DFT results

At the r2SCAN level, a Zn atom (bonded to 5 O; to 4 O without the defect; 3.63 Å from the defect) at interstitial H (charge -1; as H on metal; nearest metals Zn at 1.7 Å, In at 1.9 Å, Ga at 3.1 Å, Ga at 3.4 Å and Zn at 3.4 Å) in InGaZnO4 in a low-density amorphous state at 5.53 g/cm³ (remark: such values missed their lab check; a learned potential made the glass; usually not the lowest form at this charge) shows a C_Q (e²qQ/h) of ⁶⁷Zn of -25.7 MHz and a quadrupole asymmetry parameter η of 0.53.